First-principles data

At the r2SCAN on HSE06 geometries level, Pt incorporated on the Si sublattice in zinc-blende carborundum (3C polytype, charge -1, spin 3/2, about Td symmetry, nucleus: C with 3 Si at 1.85 Å and 1 Pt at 2.07 Å, 2.07 Å from the atom with the most spin, mean of 4 alike) (remark: in a test radical the isotropic part was over 25% off the all-electron value) shows a ¹³C Fermi contact term a of 11.5 MHz and an anisotropic ¹³C HFC A_aniso (A∥ = A_iso + 2A_aniso) of 6.55 MHz.
At the r2SCAN on HSE06 geometries level, substitutional Zn in cubic diamond (carbon) (charge +1, spin 3/2, about Td symmetry, nucleus: C with 4 C at 1.53 to 1.54 Å, 3.72 Å from the atom with the most spin, mean of 12 alike) (remark: in a test radical the isotropic part was over 25% off the all-electron value) shows a ¹³C Fermi contact term a of 1.67 MHz and an anisotropic ¹³C HFC A_aniso (A∥ = A_iso + 2A_aniso) of 0.62 MHz.
At the DD-PBE0 on HSE06 geometries level, C on O's site next to C on O's site in HfO2 (space group Pca21) (charge +1, spin 1/2, on the O site with 4 Hf at a mean 2.18 Å and the O site with 4 Hf at a mean 2.18 Å, about C1 symmetry, nucleus: C with 1 C at 1.31 Å and 4 Hf at 2.26 to 2.86 Å, part of the defect, 1.31 Å from the atom with the most spin) (remark: the electron may be partly the host's own) shows a ¹³C Fermi contact term a of -8.53 MHz, an anisotropic ¹³C HFC A_aniso (A∥ = A_iso + 2A_aniso) of 22.4 MHz and a Voronoi atomic spin population ρ of 0.244 electrons.
According to PBEsol on HSE06 geometries, C incorporated on the O sublattice adjacent to C incorporated on the Al sublattice in α-aluminum(III) oxide (space group #167) (charge 0, spin 1/2, about C1 symmetry, nucleus: C with 1 C at 1.34 Å and 3 Al at 2.06 to 2.23 Å, part of the defect and with the most spin) has a ¹³C Fermi contact term a of 40.0 MHz, an anisotropic ¹³C HFC A_aniso (A∥ = A_iso + 2A_aniso) of 61.8 MHz and a Voronoi atomic spin population ρ of 0.639 electrons.
At the r2SCAN on HSE06 geometries level, C on O's site next to Si on Zr's site in monoclinic ZrO2 (space group P21/c) (charge +1, spin 1/2, on the O site with 4 Zr at a mean 2.21 Å, about C1 symmetry, nucleus: C with 1 O at 1.43 Å, 1 Si at 1.86 Å and 2 Zr at 2.38 to 2.79 Å, part of the defect and with the most spin) (remark: this charge is never the stable one; in a test radical the isotropic part was over 25% off the all-electron value) shows a ¹³C Fermi contact term a of 167 MHz and an anisotropic ¹³C HFC A_aniso (A∥ = A_iso + 2A_aniso) of 69.7 MHz.
According to DD-PBE0 on HSE06 geometries, Ti incorporated on the Si sublattice adjacent to C incorporated on the Si sublattice in beta-trisilicon tetranitride (charge +1, spin 1/2, about C1 symmetry, nucleus: C with 3 N at 1.36 to 1.39 Å, part of the defect, 2.6 Å from the atom with the most spin) has a ¹³C Fermi contact term a of 0.20 MHz, an anisotropic ¹³C HFC A_aniso (A∥ = A_iso + 2A_aniso) of 0.85 MHz and a Voronoi atomic spin population ρ of -0.001 electrons.
At the HSE06 hybrid DFT level, the C interstitial in α-germanium (at the measured lattice, charge +1, spin 1/2, about C2v symmetry, nucleus: C with 3 Ge at 1.86 to 1.95 Å, part of the defect and with the most spin) shows a ¹³C Fermi contact term a of 91.0 MHz, an anisotropic ¹³C HFC A_aniso (A∥ = A_iso + 2A_aniso) of 58.4 MHz, a Voronoi atomic spin population ρ of 0.671 electrons, a s contribution to the site's PAW-sphere spin magnetisation of 0.024 electrons and a l = 1 component of the spin population in the atom's PAW sphere of 0.334 electrons.
At the DD-PBE0 on HSE06 geometries level, Ti incorporated on the In sublattice adjacent to C incorporated on the O sublattice in cubic diindium trioxide (charge +2, spin 1/2, on the In site with 6 O at a mean 2.19 Å, about C1 symmetry, nucleus: C with 1 O at 1.37 Å, 1 Ti at 1.99 Å and 2 In at 2.40 to 2.46 Å, part of the defect and with the most spin) shows a ¹³C Fermi contact term a of 40.2 MHz, an anisotropic ¹³C HFC A_aniso (A∥ = A_iso + 2A_aniso) of 48.1 MHz and a Voronoi atomic spin population ρ of 0.568 electrons.
According to PBEsol on HSE06 geometries, C incorporated on the B sublattice adjacent to C incorporated on the B sublattice in boron nitride (BN) (space group #216) (charge -1, spin 1/2, about C1 symmetry, nucleus: C with 2 N at 1.43 to 1.44 Å and 1 C at 1.45 Å, part of the defect and with the most spin) (remark: this charge is never the stable one) has a ¹³C Fermi contact term a of 503 MHz, an anisotropic ¹³C HFC A_aniso (A∥ = A_iso + 2A_aniso) of 46.7 MHz and a Voronoi atomic spin population ρ of 0.442 electrons.